Computed values

Calculations on Li2Ni2B (Pbam) with r2SCAN yield an A({001})/A_total from the Wulff construction of 41 %. Calculations on Na2Zr3As3S2 (I4/mmm) (face: (0 0 1)) with r2SCAN+rVV10 yield an A({001})/A_total from the Wulff construction of 49 %. Calculations on Rh₂TlAs₂ (Amm2, no. 38) with r2SCAN yield an A({001})/A_total from the Wulff construction of 73 %. Calculations on AgAlS2 (P-4m2) (face: (0 0 1)) with r2SCAN+rVV10 yield an A({001})/A_total from the Wulff construction of 9 %. With r2SCAN+rVV10, we obtain for Mg₂Sc₃S₅ (I4/mmm, no. 139) (face: (0 0 1)) an A({001})/A_total from the Wulff construction of 35 %. Calculations on TlGaO2 (I-42d) (face: (0 0 1)) with r2SCAN+rVV10 yield an A({001})/A_total from the Wulff construction of 3 %. Calculations on Lu₄Te₅ (I4/m, no. 87) (face: (0 0 1)) with r2SCAN yield an A({001})/A_total from the Wulff construction of 38 %. With r2SCAN, we obtain for CuMg₄O₅ (I4/mmm, no. 139) an A({001})/A_total from the Wulff construction of 31 %. With r2SCAN, we obtain for Na₂CdOsN₄ (I4̄2m, no. 121) (face: (0 0 1)) an A({001})/A_total from the Wulff construction of 6 %. With r2SCAN, we obtain for Nb₅Ge₂P (I4/mcm, no. 140) (face: (0 0 1)) an A({001})/A_total from the Wulff construction of 2 %. Calculations on Li₂CdTiO₄ (I4̄2m, no. 121) (face: (0 0 1)) with r2SCAN yield an A({001})/A_total from the Wulff construction of 19 %. Calculations on Na₄RuH₆ (P4/mnc, no. 128) (face: (0 0 1)) with r2SCAN yield an A({001})/A_total from the Wulff construction of 1 %. With r2SCAN+rVV10, we obtain for La₂GeTe (P4₂/mmc, no. 131) (face: (0 0 1)) an A({001})/A_total from the Wulff construction of 35 %. With r2SCAN, we obtain for Ca₅Ge₃H (I4/mcm, no. 140) an A({001})/A_total from the Wulff construction of 0.0 %. Calculations on Ag₂ZrCl₆ (P4₂/mnm, no. 136) (face: (0 0 1)) with r2SCAN+rVV10 yield an A({001})/A_total from the Wulff construction of 3 %. Calculations on PrRuSi (P4/nmm, no. 129) (face: (0 0 1)) with PBEsol yield an A({001})/A_total from the Wulff construction of 52 %. With r2SCAN, we obtain for aluminium trifluoride (R3̄, no. 148) (face: (0 0 1)) an A({001})/A_total from the Wulff construction of 12 %. With r2SCAN, we obtain for Ruddlesden-Popper Sr₂MoO₄ an A({001})/A_total from the Wulff construction of 33 %. Calculations on ThCu₄Al₈ (I4/mmm, no. 139) (face: (0 0 1)) with r2SCAN yield an A({001})/A_total from the Wulff construction of 1 %. With r2SCAN, we obtain for RbUN2F (P4/mmm) (face: (0 0 1)) an A({001})/A_total from the Wulff construction of 16 %. Calculations on PrOsSi (I41md) with r2SCAN yield an A({001})/A_total from the Wulff construction of 1 %. With r2SCAN, we obtain for Nd₄Si₂O₇Se₃ (I4₁/amd, no. 141) (face: (0 0 1)) an A({001})/A_total from the Wulff construction of 14 %.